Computed values

When the gas-phase reaction Ag(NH2) → Ag + NH2 is calculated with a collision-limit estimate on CCSD(T)//PBE0-D3(BJ) (remark: not checked against measurements), the log10 of an upper bound on the high-pressure rate constant in s⁻¹ at 200 °C is -4.6, the log10 of an upper bound on the high-pressure rate constant in s⁻¹ at 300 °C is -1.1 and the log10 of an upper bound on the high-pressure rate constant in s⁻¹ at 400 °C is 1.4.

When the gas-phase reaction Ru(allyl)2(CO)2 → Ru(allyl)(CO)2 + allyl is calculated with a collision-limit estimate on PBE0-D3(BJ) (remark: not checked against measurements), the log10 of an upper bound on the high-pressure rate constant in s⁻¹ at 200 °C is -4.4, the log10 of an upper bound on the high-pressure rate constant in s⁻¹ at 300 °C is -0.1 and the log10 of an upper bound on the high-pressure rate constant in s⁻¹ at 400 °C is 3.0.

When the gas-phase reaction Pd(PF3)2 → Pd(PF3) + PF3 is calculated with a collision-limit estimate on ωB97M(2)//PBE0-D3(BJ) (remark: not checked against measurements), the log10 of an upper bound on the high-pressure rate constant in s⁻¹ at 200 °C is 3.4, the log10 of an upper bound on the high-pressure rate constant in s⁻¹ at 300 °C is 5.9 and the log10 of an upper bound on the high-pressure rate constant in s⁻¹ at 400 °C is 7.6.

We ran a collision-limit estimate on PBE0-D3(BJ) on the gas-phase reaction [Y(iBu)3]2 → 2 Y(iBu)3 (remark: not checked against measurements) and found that its log10 of an upper bound on the high-pressure rate constant in s⁻¹ at 200 °C is -1.2, its log10 of an upper bound on the high-pressure rate constant in s⁻¹ at 300 °C is 2.7 and its log10 of an upper bound on the high-pressure rate constant in s⁻¹ at 400 °C is 5.4.

When the gas-phase reaction Co(CO)2(NO)(PEt3) → Co(CO)(NO)(PEt3) + CO is calculated with a collision-limit estimate on ωB97M(2)//PBE0-D3(BJ) (remark: not checked against measurements; the functionals disagree widely; far from the other functionals), the log10 of an upper bound on the high-pressure rate constant in s⁻¹ at 200 °C is -14.5, the log10 of an upper bound on the high-pressure rate constant in s⁻¹ at 300 °C is -8.7 and the log10 of an upper bound on the high-pressure rate constant in s⁻¹ at 400 °C is -4.6.

We ran a collision-limit estimate on PBE0-D3(BJ) on the gas-phase reaction [GaF]2 → 2 GaF (remark: not checked against measurements) and found that its log10 of an upper bound on the high-pressure rate constant in s⁻¹ at 200 °C is 6.9, its log10 of an upper bound on the high-pressure rate constant in s⁻¹ at 300 °C is 8.5 and its log10 of an upper bound on the high-pressure rate constant in s⁻¹ at 400 °C is 9.7.

We ran a collision-limit estimate on PBE0-D3(BJ) on the gas-phase reaction SnMe3 → SnMe2 + Me (remark: not checked against measurements) and found that its log10 of an upper bound on the high-pressure rate constant in s⁻¹ at 200 °C is -1.0, its log10 of an upper bound on the high-pressure rate constant in s⁻¹ at 300 °C is 2.3 and its log10 of an upper bound on the high-pressure rate constant in s⁻¹ at 400 °C is 4.6.

When the gas-phase reaction BH → B + H is calculated with a collision-limit estimate on CCSD(T)//PBE0-D3(BJ) (remark: not checked against measurements), the log10 of an upper bound on the high-pressure rate constant in s⁻¹ at 200 °C is -22.2, the log10 of an upper bound on the high-pressure rate constant in s⁻¹ at 300 °C is -15.6 and the log10 of an upper bound on the high-pressure rate constant in s⁻¹ at 400 °C is -10.9.

When the gas-phase reaction TiF(OH)3 → Ti(OH)3 + F is calculated with a collision-limit estimate on CCSD(T)//PBE0-D3(BJ) (remark: not checked against measurements), the log10 of an upper bound on the high-pressure rate constant in s⁻¹ at 200 °C is -44.5, the log10 of an upper bound on the high-pressure rate constant in s⁻¹ at 300 °C is -33.8 and the log10 of an upper bound on the high-pressure rate constant in s⁻¹ at 400 °C is -26.2.

We ran a collision-limit estimate on CCSD(T)//PBE0-D3(BJ) on the gas-phase reaction MnCp(CO)3 → MnCp(CO)2 + CO (remark: not checked against measurements; a ground state's spin is unsure) and found that its log10 of an upper bound on the high-pressure rate constant in s⁻¹ at 200 °C is -6.3, its log10 of an upper bound on the high-pressure rate constant in s⁻¹ at 300 °C is -1.9 and its log10 of an upper bound on the high-pressure rate constant in s⁻¹ at 400 °C is 1.1.

When the gas-phase reaction SnH3(iBu) → SnH3 + iBu is calculated with a collision-limit estimate on CCSD(T)//PBE0-D3(BJ) (remark: not checked against measurements), the log10 of an upper bound on the high-pressure rate constant in s⁻¹ at 200 °C is -11.9, the log10 of an upper bound on the high-pressure rate constant in s⁻¹ at 300 °C is -6.5 and the log10 of an upper bound on the high-pressure rate constant in s⁻¹ at 400 °C is -2.8.

We ran a collision-limit estimate on PBE0-D3(BJ) on the gas-phase reaction In(nacnac)3 → In(nacnac)2 + nacnac (nacnac: N,N'-dimethyl-2,4-pentanediiminato) (remark: not checked against measurements) and found that its log10 of an upper bound on the high-pressure rate constant in s⁻¹ at 200 °C is -13.2, its log10 of an upper bound on the high-pressure rate constant in s⁻¹ at 300 °C is -6.9 and its log10 of an upper bound on the high-pressure rate constant in s⁻¹ at 400 °C is -2.5.

We ran a collision-limit estimate on ωB97M(2)//PBE0-D3(BJ) on the gas-phase reaction SiH2Et2 → SiHEt2 + H (remark: not checked against measurements) and found that its log10 of an upper bound on the high-pressure rate constant in s⁻¹ at 200 °C is -26.2, its log10 of an upper bound on the high-pressure rate constant in s⁻¹ at 300 °C is -18.6 and its log10 of an upper bound on the high-pressure rate constant in s⁻¹ at 400 °C is -13.3.

We ran a collision-limit estimate on PBE0-D3(BJ) on the gas-phase reaction MoO2Cl2(OMe2) → MoO2Cl2 + Me2O (remark: not checked against measurements; at the collision or kT/h limit) and found that its log10 of an upper bound on the high-pressure rate constant in s⁻¹ at 200 °C is 13.0.

We ran a collision-limit estimate on ωB97M(2)//PBE0-D3(BJ) on the gas-phase reaction BF3(NH3) → BF3 + NH3 (remark: not checked against measurements) and found that its log10 of an upper bound on the high-pressure rate constant in s⁻¹ at 200 °C is 8.4, its log10 of an upper bound on the high-pressure rate constant in s⁻¹ at 300 °C is 9.9 and its log10 of an upper bound on the high-pressure rate constant in s⁻¹ at 400 °C is 11.0.

When the gas-phase reaction [Be(NH2)2]2 → 2 Be(NH2)2 is calculated with a collision-limit estimate on ωB97M-V//PBE0-D3(BJ) (remark: not checked against measurements), the log10 of an upper bound on the high-pressure rate constant in s⁻¹ at 200 °C is -3.2, the log10 of an upper bound on the high-pressure rate constant in s⁻¹ at 300 °C is 0.6 and the log10 of an upper bound on the high-pressure rate constant in s⁻¹ at 400 °C is 3.3.